Ag2GaAlTe4 (I-4, #82) by PET-OMat-S (machine-learned potential) -> V/N 31.6 A^3/atom
L12 Ni3Pt (Pm-3m, #221) by WC -> magnetic moment 0.58 μB/atom; vs lab value: saturation moment per atom 0.38 μB (Cu3Au type (L1_2), ordered, annealed, ordered; extrapolated to 0 K)
delta′-LiAl3 (Pm-3m) by LDA -> electronic density of states near the Fermi level (within about 0.2 eV) 0.320 states/eV per atom, mean Fermi speed 11.65 10⁵ m/s
GaS, sheet, -0.5% uniaxial strain in its plane, at right angles to a shortest lattice vector by RPBE -> ionization potential (IP) 6.04 eV
SnSi2O6 (C2, #5), -1% strain applied along the [100] axis by PBE -> a 9.269 Å, b-axis lattice constant 4.971 Å, lattice constant c 5.786 Å, D_calc 3.374 g/cm^3, mean nearest-neighbour (NN) spacing 1.669 Å, shortest bond length from Sn to its first coordination sphere 1.952 Å
CdMnSe2 (P3m1, #156) by PBEsol (remark: not the ground state; without LO-TO splitting) -> highest-frequency Γ mode without LO–TO splitting 213 cm-1
Ba3HfTi2O9 (Pmm2, #25), under biaxial strain of +1.2% in the (100) plane by PET-OMat-S (machine-learned potential) -> strain energy Es 2.871 meV/atom, direction-averaged in-plane stress σip (positive for tension) 2.694 GPa
Ga3AlAs3Sb (P3m1, #156) by PET-OMat-S (machine-learned potential) -> lowest zone-centre optic mode frequency (negative when imaginary) 40.11 cm-1
MoSeTe (P63mc, #186) by PBE+D3(BJ) -> c13 15.65 GPa, c33 71.95 GPa, c44 26.88 GPa, VRH Poisson's ratio 0.193
MgZn4S3Se2 (R3m, #160), +2.4% strain applied along the [1-100] axis by PET-MAD-S 1.6 (machine-learned potential) -> V/N 21.7 A^3/atom
HfWTi3C5 (R3m), -0.5% biaxial strain in the (0001) plane by PBEsol -> V/N 10.4 A^3/atom
WMoS4 (P-6m2, #187), under biaxial strain of +1.2% in the (0001) plane by PBE+D3(BJ) -> a 3.189 Å, lattice constant c 12.05 Å, D_calc 6.384 g/cm^3, mean nearest-neighbour (NN) spacing 2.411 Å, shortest bond length from S to its first coordination sphere 2.408 Å, longest center-to-vertex distance in the S coordination polyhedron 2.415 Å
Ge2BiSb3Te8 (Cm, #8) by rev-vdW-DF2 -> V/N 30.5 A^3/atom
BaSrTi2O6 (Amm2, #38), -1.5% strain applied along the [001] axis by PET-MAD-S 1.6 (machine-learned potential) -> V/N 12.3 A^3/atom
In2Ga3Al3N8 (Cm), +1.5% uniaxial strain along [001] by SevenNet-0 (machine-learned potential) -> V/N 12.4 A^3/atom
GeSi2O6 (C222, #21) by PET-MAD-S 1.6+D3(BJ) (machine-learned potential) -> V/N 14.4 A^3/atom
MnFeTe2 (P-3m1, #164), +1% strain applied along the [0001] axis by LDA -> magnetic moment 1.20 μB/atom
cubic perovskite KNbO3 by GW (G0W0 from PBE) -> calculated bandgap 2.26 eV
InGaSb2 (P3m1, #156), +2% (0001) biaxial strain, out-of-plane dimension fixed by PBEsol -> lowest zone-centre optic mode frequency (negative when imaginary) 33.65 cm-1
Pb4HgS5 (I-4m2, #119) by MACE-MPA-0 (machine-learned potential) -> formation energy from the elements -0.30 eV/atom
ThTc2Si2 (I4/mmm, #139), under biaxial strain of +1.6% in the (001) plane by r²SCAN -> electronic density of states near the Fermi level (within about 0.2 eV) 0.700 states/eV per atom, direction-averaged in-plane stress σip (positive for tension) 3.410 GPa
Zr2N (P42/mnm, #136), under biaxial strain of -4.5% in the (001) plane by PBEsol -> a 5.130 Å, lattice constant c 3.378 Å, D_calc 7.340 g/cm^3, mean nearest-neighbour (NN) spacing 2.141 Å, shortest bond length from N to its first coordination sphere 2.141 Å, longest center-to-vertex distance in the N coordination polyhedron 2.250 Å
ZnSiO3 (C2/m, #12), -2.25% strain applied along the [010] axis by PBEsol -> calculated Eg (direct) 2.803 eV
MgLiSn (F-43m) by PET-OMat-S (machine-learned potential) -> longitudinal wave speed cL in a polycrystal 3.954 km/s, transverse wave speed cT in a polycrystalline solid 1.782 km/s, Debye temperature from elastic constants 213.9 K